Formula  Symmetry  System  Functional  Remark  Result
RuCoNi2  F-43m  -  PET-OMat-S (machine-learned potential)  without LO-TO splitting  maximum zone-center phonon frequency (no LO-TO splitting) 238 1/cm
FePtNi6  Cmcm  +1.5% equibiaxial strain in (010)  PBEsol  -  DOS within ~0.4 eV of EF 1.183 states/eV per atom; spin polarization near the Fermi level -53.59 %; largest atomic spin magnetic moment 2.872 μ_B; E_strain 6.618 meV per atom; average in-plane stress (tensile positive) 6.156 GPa
GeSiO4  Cmmm  uniaxial strain ∥ [100]: -0.75%  PBEsol  -  lowest ω_opt(Γ) (< 0 if imaginary) 179.1 1/cm; ε∞ (isotropic average) 3.879
HfZrRe2Si2  Amm2  -  PBE  -  DOS within ~0.4 eV of EF 0.262 states/eV per atom